Calculated properties

* Pt3Sn2OsTe6 in No. 164, (0001)-oriented surface: r2SCAN+rVV10 surface energy γ 0.37 J/m²
* CuZnGaS3 in No. 122, (107)-oriented surface: DFT (r2SCAN) (remark: may be polar) surface energy γ 0.70 J/m²
* LaRhBi2 in No. 129, (113)-oriented surface: r2SCAN+rVV10 surface energy γ 0.90 J/m²
* CrGeSbO6 in P42nm, (100) surface: r2SCAN+U surface energy γ 1.49 J/m²
* MnZrO3 in R3c, (01-15) surface: r2SCAN+U surface energy γ 1.47 J/m²
* MgNi3Rh3P4 in No. 187, (10-11)-oriented surface, NSP calculation: DFT (r2SCAN) surface energy γ 1.29 J/m²
* Ba2Ti2O5 in No. 123, (101)-oriented surface: DFT (r2SCAN) surface energy γ 0.96 J/m²
* C6N16 (triazidoheptazine) in No. 176, (10-12)-oriented surface: r2SCAN+rVV10 surface energy γ 0.14 J/m²
* Zr5Se8 in No. 8, (100)-oriented surface: r2SCAN+rVV10 surface energy γ 0.17 J/m²
* HgIn4Se3 in No. 31, (110)-oriented surface: DFT (r2SCAN) surface energy γ 0.30 J/m²
* Cu5Al in No. 189, (11-21)-oriented surface: DFT (r2SCAN) surface energy γ 1.68 J/m²
* CaCu3Ir4O12 in No. 204, (100)-oriented surface: DFT (r2SCAN) surface energy γ 1.46 J/m²
* HfRu3Ga2 in P-3m1, (01-12) surface: DFT (r2SCAN) surface energy γ 2.18 J/m²
* Cu2ZnSiTe3S in No. 1, (011)-oriented surface: DFT (r2SCAN) surface energy γ 0.37 J/m²
* Nb3WMo6 in No. 11, (001)-oriented surface: DFT (r2SCAN) surface energy γ 3.19 J/m²
* monoclinic copper niobate in No. 14, (001)-oriented surface: DFT (r2SCAN) surface energy γ 0.88 J/m²
* Zr6FeBi2 in No. 189, (11-20)-oriented surface: DFT (r2SCAN) surface energy γ 1.30 J/m²
* ErZnAsO in No. 129, (001)-oriented surface: DFT (r2SCAN) surface energy γ 0.81 J/m²
* NbRuB in No. 51, (311)-oriented surface: DFT (r2SCAN) surface energy γ 2.79 J/m²
* Pt4Ag in No. 87, (231)-oriented surface: DFT (r2SCAN) surface energy γ 1.65 J/m²
* HfMn6Sn6 in P6/mmm, (0001) surface: RPBE surface energy γ 0.85 J/m²
* VCrC2 in No. 123, (110)-oriented surface: DFT-PBEsol surface energy γ 1.33 J/m²
* Pr3Al4Si6 in P-3m1, (10-15) surface: DFT (r2SCAN) surface energy γ 0.91 J/m²
* Ca2NbO4 in No. 61, (001)-oriented surface: r2SCAN+rVV10 surface energy γ 1.07 J/m²
* Sc2ON in R-3m, (0001) surface: r2SCAN+rVV10 surface energy γ 2.20 J/m²
* Tm2InTe in No. 166, (10-17)-oriented surface: DFT (r2SCAN) surface energy γ 0.86 J/m²
* VS3 in P21/m, (10-1) surface: r2SCAN+D4 surface energy γ 0.37 J/m²
* Ti3CuO in No. 63, (001)-oriented surface: DFT-PBEsol surface energy γ 2.24 J/m²
* BaCa7F16 in No. 225, (100)-oriented surface: DFT (r2SCAN) surface energy γ 1.09 J/m²
* Cu2HgSnTe3Se in No. 8, (100)-oriented surface: r2SCAN+rVV10 surface energy γ 0.45 J/m²
* Tb3Cu2Ge4 in No. 12, (110)-oriented surface: DFT (r2SCAN) surface energy γ 1.24 J/m²
* Na2HgSiTe4 in No. 5, (101)-oriented surface: r2SCAN+rVV10 surface energy γ 0.34 J/m²